With r2SCAN+rVV10, we obtain for a surface O atom (bonded to 3 La, and to Ta of the adsorbate; 0.2 Å below the adsorbate-free surface's top heavy atom) beside the adsorbed product of the step O-H* + O-Ta(NMe2)4* → (O)2Ta(NMe2)3* + HNMe2 (earlier: Ta(NMe2)5 binds at O-H and loses NMe2 as HNMe2) on hydroxylated h-La<sub>2</sub>O<sub>3</sub>(0001) with 10.0 OH nm⁻² (surface concentration Γ = 0.83 nm⁻²) (remark: one of several forms of this termination; the surface is metastable, as it has a lower form; the product may have lower forms) a minimum bond distance r<sub>min</sub>(O–La) of 2.56 angstrom, a maximum bond distance r<sub>max</sub>(O–La) of 2.77 angstrom and a d(O–Ta_ads) of 1.93 angstrom.